r2SCAN meta-GGA gives Tl2AlCl9 (C2221, No. 20) a density of 3.30 g cm⁻³, an E_hull (compound itself excluded from the hull) of 30 meV per atom and a cohesive energy of the solid of 2.77 eV per atom.

r2SCAN meta-GGA predicts that Li2ZnF4 (P4122, No. 91) has a density of 3.59 g cm⁻³ and an E_hull (compound itself excluded from the hull) of 7 meV per atom.

r2SCAN meta-GGA gives CaMgCd2Te4 (I-4) a density of 4.48 g cm⁻³ and a cohesive energy of the solid of 2.81 eV per atom.

r2SCAN meta-GGA gives Cu4SiTe4 (Pnma, No. 62) a density of 6.09 g cm⁻³, an E_hull (compound itself excluded from the hull) of 81 meV per atom and a cohesive energy of the solid of 3.30 eV per atom.